First-principles data

When K2MnPdCl6 (P2_1/c) (transition: Néel) is calculated with PBE force theorem, Monte Carlo, the T_N (magnetic force theorem) is 317 K.
When Rb2MnBr5 (P4/mmm) (transition: Néel) is calculated with PBE force theorem, Monte Carlo, the T_N (magnetic force theorem) is 115 K.
When nickel monoxide (P6_3/mmc) (transition: Néel) is calculated with PBE force theorem, Monte Carlo, the T_N (magnetic force theorem) is 639 K. When NiO (NaCl-type, Fm-3m) is measured, the Néel temperature is 524 K (approximate).
When BaFeCu2As2 (Cmcm) (transition: Néel) is calculated with PBE force theorem, Monte Carlo, the T_N (magnetic force theorem) is 216 K.
When Rb2MnCl5 (P4/mmm) (transition: Néel) is calculated with PBE force theorem, Monte Carlo, the T_N (magnetic force theorem) is 110 K.
We ran PBE force theorem, Monte Carlo on CuMn2InTe4 (I-42m) (transition: Néel) and found that its T_N (magnetic force theorem) is 297 K.
We ran PBE force theorem, Monte Carlo on Mn5Co2PtAs2 (P4_2/mmc) (transition: Néel) and found that its T_N (magnetic force theorem) is 788 K.
When NiFeO(PO4) (C2/c) (transition: Néel) is calculated with PBE force theorem, Monte Carlo, the T_N (magnetic force theorem) is 442 K.
When Rb2MnPdF6 (P4/mmm) (transition: Néel) is calculated with PBE force theorem, Monte Carlo, the T_N (magnetic force theorem) is 564 K.
We ran PBE force theorem, Monte Carlo on Zr5MnTl3 (P6_3/mcm) (transition: Néel) and found that its T_N (magnetic force theorem) is 93 K.
When RbNiPdF5 (Amm2) (transition: Néel) is calculated with PBE force theorem, Monte Carlo, the T_N (magnetic force theorem) is 374 K.
We ran PBE force theorem, Monte Carlo on FeVF8 (P2_1) (transition: Néel) and found that its T_N (magnetic force theorem) is 402 K.
When MgNiO2 (P4/mmm) (transition: Néel) is calculated with PBE force theorem, Monte Carlo, the T_N (magnetic force theorem) is 673 K.
When K2MnCl5 (P4/mmm) (transition: Néel) is calculated with PBE force theorem, Monte Carlo, the T_N (magnetic force theorem) is 131 K.
We ran PBE force theorem, Monte Carlo on manganese(II) titanate-I (transition: Néel) and found that its T_N (magnetic force theorem) is 120 K. In the lab, it shows a Néel temperature of 62.3 K (MnTiO3 I, ilmenite, heat capacity maximum).
We ran PBE force theorem, Monte Carlo on CrVWO6 (P4_2nm) (transition: Néel) and found that its T_N (magnetic force theorem) is 153 K.